Computed values

Compound; Space group; Functional; Result
Cd3Hg3S2Se4; P3m1; Stillinger-Weber (force field); "shear modulus (Hill average) 26.72 GPa; Young's modulus (Hill average) 69.21 GPa; elastic constant C11 94.30 GPa; elastic constant C12 39.28 GPa; elastic constant C13 35.51 GPa; elastic constant C33 98.17 GPa"
Tl₂ZnSnSe₄; I-42m; PBEsol; "shear modulus (Hill average) 15.38 GPa; Young's modulus (Hill average) 39.67 GPa; elastic constant C11 48.20 GPa; elastic constant C12 19.68 GPa; elastic constant C13 18.42 GPa"